{"compound": "tetragonal Pb2GeO4", "space_group": "P4_2/mbc", "method": "r2SCAN+rVV10", "formation energy from the elements [eV/atom]": -1.54}